Computed values

InSnSb (P3m1, trigonal), (112̄0) facet, thickness t = 8.6 Å by rMS-RPBEl (remark: doubtful) → density of states within about 0.2 eV of the Fermi energy 0.329 states/eV per atom
Zr₃Pt₂AuAl₃ (P6̄2m, hexagonal), (101̄0) facet, thickness t = 11.8 Å by r2SCAN+SOC → density of states within about 0.2 eV of the Fermi energy 0.527 states/eV per atom